DFT results

- HgZn3O4 in Pmn2_1: r²SCAN with spin–orbit coupling (remark: The undoped crystal's own electrons and holes change the coefficient by 10 μV/K or more up to 10¹⁹ per cm³ at 300 K, up to 10²⁰ at 600 K and up to 10²⁰ at 900 K, and the second set's often at heavier doping and lower temperature too. Those values, of which some even have their sign reversed, hang on the gap, and on giving electrons and holes the same relaxation time. r2SCAN usually makes a gap too narrow. HSE06 gives these bands a gap of 1.22 eV) undoped Seebeck coefficient (300 K) -146 μV/K, undoped Seebeck coefficient (600 K) -107 μV/K, undoped Seebeck coefficient (900 K) -95 μV/K
- Y2CdGe2 in P4/mbm: HSE06 with spin–orbit coupling undoped Seebeck coefficient (300 K) -1 μV/K, undoped Seebeck coefficient (600 K) 1 μV/K, undoped Seebeck coefficient (900 K) 4 μV/K